Calculated properties

[r2SCAN] ZrCl3 (P63/mcm): spin moment per Zr atom = 0.10 μ_B